Computed values

SrBiO3 (space group P21/c), interstitial Li by r2SCAN → effective volume of one added lithium atom 11.4 Å^3, M_tot(host cell + one Li atom) − M_tot(host cell) 0.00 μ_B